Compound  Symmetry  System  Functional  Remark  Result
gaseous SiCpH2  -  name: (cyclopentadienyl)dihydridosilicon  binary-encounter-Bethe (BEB) theory on Hartree-Fock orbitals with an ωB97M-V threshold  not checked against measurements  peak total electron-impact ionization cross section 15.0 Å²; electron energy at the peak of the ionization cross section 68 eV
elementary step CHC* → C2* + H* on O-covered Mo(110) with 14.3 preadsorbed O atoms per nm²  -  surface cell area 1.12 nm²  harmonic transition-state theory on optB88-vdW//rev-vdW-DF2  the same calculation in rev-vdW-DF2 missed its lab check on clean surfaces' barriers; the surface itself rearranges; the layer rearranges into a higher form than its reference, and a lower one may exist; the search may have missed a lower arrangement of the layer; no saddle, and the path may rise further  log10 of the forward rate constant in s⁻¹ (200 °C) -8.7; log10 of the forward rate constant in s⁻¹ (300 °C) -5.0; log10 of the forward rate constant in s⁻¹ (400 °C) -2.3
gas-phase reaction RhO2 → RhO + O  -  -  RPBE//PBE0-D3(BJ)  not checked against measurements  reaction enthalpy at 298 K 460.3 kJ/mol
InGaZnO4 (amorphous, quench rate = 270 K/ps)  -  O atom (bonded to 2 In, 1 Ga and 1 Zn; 3.39 Å from the defect) at an O vacancy holding one H (charge -1; as H on metal; the missing O was bonded to 2 In and 2 Zn; nearest metals Zn at 1.7 Å, Zn at 1.9 Å, In at 2.7 Å, In at 2.7 Å and Ga at 3.2 Å)  r2SCAN  such values missed their lab check; a learned potential made the glass; metals trap two of the electrons, and in HSE06 such forms are almost never as stable as charge +1; includes a lasting rearrangement of the glass  quadrupole coupling C_Q of ¹⁷O -2.10 MHz; field-gradient asymmetry η 0.41
isolated neutral Ga–Sr atom pair  -  lowest-lying state found, measured from the free-atom dissociation limit  scalar-relativistic PBE0  not checked against measurements  interaction energy (1.2 Å apart) 62.73 eV; interaction energy (1.3 Å apart) 42.87 eV; interaction energy (1.4 Å apart) 29.63 eV; interaction energy (1.5 Å apart) 20.75 eV; interaction energy (1.6 Å apart) 14.72 eV; interaction energy (1.8 Å apart) 7.575 eV
Hf(NMe2)4 adsorbed on bare C54-TiSi2(001)  -  intact molecule, surface coverage 0.64 nm^-2  rev-vdW-DF2  not checked against measurements; the thin slab distorts; the surface is metastable, as it has a lower form  adsorption energy (negative if bound) -3.24 eV
α-cristobalite SiO2(101) with 4.9 single silanols per nm²  -  reaction O-H* + NbCl5 → O-NbCl4* + HCl (first ligand exchange), 1.63 nm² cell  transition-state theory on RPBE//r²SCAN+rVV10  r2SCAN+rVV10 missed its lab check on barriers  log10 of the rate of crossing the barrier in s⁻¹ (from the gas at 1 Torr, per free site, 100 °C) -13.5; log10 of the rate of crossing the barrier in s⁻¹ (from the gas at 1 Torr, per free site, 200 °C) -10.7; log10 of the rate of crossing the barrier in s⁻¹ (from the gas at 1 Torr, per free site, 300 °C) -8.8; log10 of the rate of crossing the barrier in s⁻¹ (from the gas at 1 Torr, per free site, 400 °C) -7.5
isolated neutral V–Tl atom pair  -  lowest-lying state found, measured from the free-atom dissociation limit  scalar-relativistic PBE0  not checked against measurements  interaction energy (0.3 Å apart) 10352.0 eV; interaction energy (0.35 Å apart) 6909.8 eV; interaction energy (0.4 Å apart) 4720.8 eV; interaction energy (0.45 Å apart) 3331.0 eV; interaction energy (0.5 Å apart) 2420.7 eV; interaction energy (0.6 Å apart) 1341.1 eV
intermediate in the aqueous cleavage of the Si-C bond of SiF3-CH3 (a cluster model of a low-k organosilicate) by HF2⁻  -  no further explicit waters, etchant at 1 mol/L, associative path; at this point: adduct  B3LYP-D4/C-PCM  -  Si-C distance (bond to the leaving group) 1.857 Å
single-atom Cl adsorbate on free-standing puckered SnS monolayer  -  -  rev-vdW-DF2  not checked against measurements  binding energy of the free neutral atom to the sheet (positive if bound) 2.32 eV
4H-SiC  P63mc, No. 186  H_i–C_Si pair, 4H polytype, charge +1, on the Si site with 4 C at 1.88 to 1.89 Å, atom: C with 1 H at 1.09 Å and 3 Si at 1.85 to 1.86 Å, 1.1 Å from the defect  r²SCAN ΔSCF  such values missed their lab check  initial-state part of the C 1s shift (relative to the same site in the perfect crystal) 0.06 eV; final-state (screening) part of the C 1s shift (relative to the same site in the perfect crystal) 0.09 eV
Au adatom on freestanding monolayer 1T-SnSe2  -  -  HSE06  depends on the cell's size; such values missed their lab check  transition level above valence band (0/-1) 1.56 eV; transition level below conduction band (0/-1) -0.04 eV; transition level relative to the vacuum level (0/-1) -5.01 eV